r²SCAN+U predicts that trigonal CoZrRuO6 in No. 163 has an E_f of -1.90 eV per atom.

DFT (r2SCAN) gives RbBeSb in Cmce an E_f of -0.14 eV per atom.

r²SCAN+U gives cubic Mn3O2(OH)2 in No. 199 an E_f of -1.62 eV per atom.

DFT (r2SCAN) gives orthorhombic Nb2N3 in No. 62 an E_f of -1.13 eV per atom.

DFT (r2SCAN) gives triclinic Zr3Sb2O10 in No. 2 an E_f of -2.81 eV per atom.

r²SCAN+rVV10 predicts that Te in Pm-3m has an E_f of 0.06 eV per atom. Measurements on Te (amorphous) find a formation enthalpy of 2.7 kcal/mol (298 K, amorphous precipitate).

DFT (r2SCAN) gives rhombohedral HfNbCu2 in No. 160 an E_f of -0.06 eV per atom.

r²SCAN+rVV10 predicts that NiSi2S5 in Pnma has an E_f of -0.65 eV per atom.

DFT (r2SCAN) predicts that orthorhombic Fe3SnSi in No. 25 has an E_f of -0.13 eV per atom.

r²SCAN+rVV10 gives Ag2ZnSb in P-3m1 an E_f of 0.01 eV per atom.

DFT (r2SCAN) predicts that orthorhombic ZnPd2SiO5 in No. 17 has an E_f of -1.59 eV per atom.

DFT (r2SCAN) gives cubic Na6MgSi8 in No. 205 an E_f of 0.00 eV per atom.

DFT (r2SCAN) predicts that trigonal Mo3N4 in No. 164 has an E_f of -0.25 eV per atom.

DFT (r2SCAN) predicts that Gd2Zn2O5 in Pna21 has an E_f of -2.71 eV per atom.

r²SCAN+U predicts that MgPO4 in C2/m (no spin) has an E_f of -2.48 eV per atom.

r²SCAN+U gives AgCuFeCrO4 in Pmm2 an E_f of -1.46 eV per atom.

DFT (r2SCAN) gives tetragonal CrRuAl3 in No. 99 an E_f of -0.50 eV per atom.

r²SCAN+rVV10 gives ZnAl2TaS6 in P-1 an E_f of -1.05 eV per atom.

DFT (r2SCAN) gives MnGaB in Pmmn an E_f of -0.26 eV per atom.

hybrid DFT (HSE06) gives monoclinic Sc2MoO5 in No. 12 an E_f of -3.02 eV per atom.

r²SCAN+U predicts that CaFeVO4 in P21/c has an E_f of -2.50 eV per atom.

DFT (r2SCAN) predicts that triclinic SrCuC in No. 2 has an E_f of -0.05 eV per atom.

r²SCAN+U predicts that cubic V3(PO4)2 (vanadium(II) phosphate) in No. 212 has an E_f of -2.44 eV per atom.

r²SCAN+U+rVV10 gives triclinic CuNi2O4 in No. 2 an E_f of -0.84 eV per atom.

DFT (r2SCAN) gives LiZn3TaN4 in C2/m an E_f of -0.52 eV per atom.

DFT (r2SCAN) gives monoclinic Hf6Ge in No. 12 an E_f of -0.26 eV per atom.

DFT (r2SCAN) gives trigonal ordered Ba0.5Sr0.5Ge2 in No. 164 an E_f of -0.59 eV per atom.

DFT (r2SCAN) predicts that monoclinic Ga3ZrO6 in No. 12 has an E_f of -2.38 eV per atom.

DFT (r2SCAN) gives InTaO in R-3m an E_f of -1.32 eV per atom.

DFT (r2SCAN) gives trigonal KLaAg6Sc3SbO12 in No. 149 an E_f of -2.00 eV per atom.

r²SCAN+rVV10 gives Ni2InSb3 in P21/m an E_f of -0.19 eV per atom.

r²SCAN+rVV10 predicts that HgInSb2 in R-3m has an E_f of 0.06 eV per atom.